Calculated properties

ωB97X-D3(BJ) gives the reactant complex of the gas-phase ligand exchange WOF4 + Al(C2H5)3 → WO(C2H5)F3 + Al(C2H5)2F (singlet) a Al-F distance (bond that the reaction forms) of 2.10 Å and a Al-F Mayer bond order (bond that the reaction forms) of 0.21.